PtSbSe [P3m1, #156] by r2SCAN+SOC => density of states N(E) averaged over approximately EF ± 0.2 eV 0.414 states/eV per atom, mean Fermi speed 6.974 10⁵ m/s
Sc4CSe2S [Cmmm, #65] by WC (remark: doubtful: it includes the strain energy of another functional's geometry) => E_mix (ref. Sc4CSe3 and Sc4CS3, both Cmmm) 62.44 meV atom⁻¹
LiCu2Si [Fm-3m, #225] by optB86b-vdW => density of states N(E) averaged over approximately EF ± 0.4 eV 0.215 states/eV per atom
VPd9Sn2 [P4/mmm, #123], In_Sn center, substituted fraction x = 1/4 by DFT-LDA => density of states N(E) averaged over approximately EF ± 0.4 eV 0.584 states/eV per atom, spin polarization around the Fermi energy 35.83 %, maximum local spin moment 0.864 μ_B
Ru3PtGeSi3 [P4mm], (110) surface, 10.6 Å film by DFT (PBEsol) => work function φ 4.89 eV
ordered In0.125Al0.875As [Pmm2, #25], V_As (q = 0) center (site 5 of 6), supercell size: 32 atoms by r2SCAN+rVV10 (remark: doubtful) => cell spin magnetic moment 1 μ_B
Ta2RuN3(10-10) surface [P-62m, #189], t_film = 13.3 Å by DFT (r2SCAN) => theoretical Eg 0.00 eV
ZrTi2Sn2S10 [P3m1, #156] by HSE06+D3(BJ) => theoretical maximum gap around the Fermi energy 1.228 eV, theoretical gap between the highest occupied and lowest unoccupied levels 1.228 eV
Zn2Hg2SeTe2S [P1] by DFT (r2SCAN) (remark: doubtful: it includes the strain energy of another functional's geometry) => E_mix (ref. Zn4SeTe2S and Hg4SeTe2S, both Cm) 5.975 meV atom⁻¹
KMnTe2 [I-4m2] by TM => density of states N(E) averaged over approximately EF ± 0.2 eV 0.389 states/eV per atom, mean Fermi speed 4.195 10⁵ m/s, spin polarization around the Fermi energy 100 %, maximum local spin moment 3.858 μ_B
SrLa2Sn2 [P4/mbm, #127], In_Sn center, substituted fraction x = 1/12 by MACE-MPA-0 (machine-learned potential) => substitution energy E_sub 0.72 eV
Al5Ga3Ge4O20 [P1] by MACE-MPA-0 (machine-learned potential) => isotropic aggregate VS 4.038 km s⁻¹, Debye temperature from elastic constants 581.8 K
ordered Mg0.25Cd0.5Zn0.25S [R3m, #160] by SevenNet-l3i5+D3(BJ) (machine-learned potential) => lowest optical phonon frequency at Γ (imaginary shown as negative) 31.01 cm⁻¹
Sr2AgCu3Sb4 [P-4m2, #115], V_Cu (q = 0) center (5-fold site), supercell size: 30 atoms by r2SCAN+SOC => density of states N(E) averaged over approximately EF ± 0.4 eV 0.340 states/eV per atom
ordered CdS0.5Se0.125Te0.375 [Cm, #8] by DFT (r2SCAN) => theoretical maximum gap around the Fermi energy 0.584 eV, theoretical gap between the highest occupied and lowest unoccupied levels 0.584 eV
TaSnPt2Se8 [Pm, #6], 2D sheet, 1L by optPBE-vdW => cleaving energy 0.32 J/m^2
Cu4ScInAl2Se8 [Amm2, #38] by DFT (r2SCAN) => enthalpy of formation -0.80 eV/atom
Gd2ZrO5(001) surface [Cmcm, #63], t_film = 5.4 Å by HSEsol => theoretical Eg 3.60 eV
PbS2 [Pa-3], (001) surface, 10.3 Å film by DFT (PBEsol) => electron affinity χ 3.35 eV
Ti2WRu [P4/mmm] by optB88-vdW (remark: doubtful: it includes the strain energy of another functional's geometry) => enthalpy of formation -0.38 eV/atom
Ru5Rh(100) surface [C2/m, #12], t_film = 4.7 Å by DFT (r2SCAN) => ⟨dNN⟩ 2.508 Å, distance between the top and bottom atomic planes of the slab 3.982 Å, minimum distance between any two atoms 2.460 Å
Hf4Sn4Ge8SO31 [Cm, #8] by hybrid DFT (HSE06) => theoretical maximum gap around the Fermi energy 2.574 eV, theoretical gap between the highest occupied and lowest unoccupied levels 2.574 eV
Mo2Ni [I4/mcm], (101) surface, 9.2 Å film by DFT (PBEsol) => work function φ 4.68 eV
Ba2GeTe4 [P21/m, #11] by hybrid DFT (HSE06) => theoretical Eg 1.23 eV